DFT results

## α-cristobalite SiO2(101) with 4.9 single silanols per nm², reaction O-GaCl2* + H2O → O-GaCl(OH)* + HCl (co-reactant's ligand exchange; following O-H* + GaCl3 → O-GaCl2* + HCl; the grafted Ga is bonded to one O and one OH of the surface), 1.63 nm² cell
HSE06-D3(BJ)//r²SCAN+rVV10 results
remark: r2SCAN+rVV10 missed its lab check on barriers; a higher saddle may lie on the way
energy barrier relative to the adsorbed reactants: 1.42 eV
ΔE$_{TS}$ (vs. separated reactants): 0.50 eV
ΔE‡_rev (adsorbed products → TS): 0.20 eV
overall barrier for reaction and desorption, taken as the largest uphill energy difference from any earlier to any later state: 1.43 eV